Simulation summary

* hydroxyl-covered alpha-Al$_{2}$O$_{3}$(0001) with 15.3 OH groups per square nanometer in bridging positions, etch step *Al + *OH + HF(g) + H2O(g) → *Al-F + H2O(g) + H2O(g) (HF turning OH into H2O, with H2O as the proton's relay), surface area of 1.37 nm² per cell: r2SCAN+rVV10 (remark: not checked against measurements; a better way to the gas may need less; a surface atom is also pulled from its site) E$_{des}$ of both gaseous products 2.05 eV
* GaN(10-10) passivated with a single NH$_{2}$ on every outermost Ga and a single H on every outermost N, etch step *Ga + *NH2 + HF(g) + H2O(g) → *Ga-F + H2O(g) + NH3(g) (HF turning NH2 into NH3, with H2O as the proton's relay), simulation cell of 0.99 nm²: r2SCAN+rVV10 (remark: not checked against measurements; a better way to the gas may need less) energy required to desorb both gaseous products 0.67 eV
* H$_{2}$S-covered zinc-blende ZnS(110) (one H$_{2}$S per top Zn), a third of them dissociated into SH and H, etch step *Zn + *SH + HCl(g) + H2O(g) → *Zn-Cl + H2O(g) + H2S(g) (HCl turning SH into H2S, with H2O as the proton's relay), surface area of 1.22 nm² per cell: rev-vdW-DF2//r2SCAN+rVV10 (remark: not checked against measurements; includes a rearrangement after desorption; the reference surface relaxed to a lower form) E$_{des}$ of both gaseous products -0.05 eV